DFT results

Q: What does ωB97X-D3(BJ) give for gaseous ZnEt2(NCMe)⁺ (doublet, cation of: (acetonitrile)diethylzinc)?
A: The shortest Zn–C bond length (central atom to ligand) is 1.963 angstrom, the longest Zn(center)–C(ligand) distance is 2.239 angstrom, the Zn–N separation is 2.000 angstrom, the bond angle ∠(C–Zn–C) is 110 deg, the min ∠C-Zn-N is 103 deg and the largest C–Zn–N bond angle is 147 deg.

Task: estimate the ωB97X-D3(BJ) result for gaseous ZnMe(dmp) (name: (3-dimethylaminopropyl)(methyl)zinc).
Answer: shortest Zn–C bond length (central atom to ligand) 1.965 angstrom, longest Zn(center)–C(ligand) distance 1.984 angstrom, Zn–N separation 2.285 angstrom, bond angle ∠(C–Zn–C) 167 deg, min ∠C-Zn-N 86 deg and largest C–Zn–N bond angle 107 deg

Q: What does ωB97X-D3(BJ) give for gaseous ZnEt(tBu)⁺ (doublet, cation of: (tert-butyl)(ethyl)zinc)?
A: The shortest Zn–C bond length (central atom to ligand) is 1.965 angstrom, the longest Zn(center)–C(ligand) distance is 2.157 angstrom and the bond angle ∠(C–Zn–C) is 180 deg.

Q: What does PBE0-D3(BJ) give for gaseous ZnMe2(C2H4)?
A: The shortest Zn-C bond in the coordination sphere of the central atom is 1.931 angstrom, the longest Zn-C bond length, centre to ligand is 3.222 angstrom, the q(Zn) of the central atom, IAO is 1.19 e and the q_Bader(Zn), central atom is 0.82 e.

Q: What does ωB97X-D3(BJ) give for gaseous ZnCpEt (name: (cyclopentadienyl)(ethyl)zinc)?
A: The shortest Zn–C bond length (central atom to ligand) is 1.956 angstrom, the longest Zn(center)–C(ligand) distance is 2.289 angstrom and the angle subtended at Zn by C and the cyclopentadienyl ring centre is 177 deg.

Q: What does PBE0-D3(BJ) give for gaseous ZnMe(tBu)?
A: The shortest Zn-C bond in the coordination sphere of the central atom is 1.930 angstrom, the longest Zn-C bond length, centre to ligand is 1.963 angstrom, the q(Zn) of the central atom, IAO is 1.14 e and the q_Bader(Zn), central atom is 0.80 e.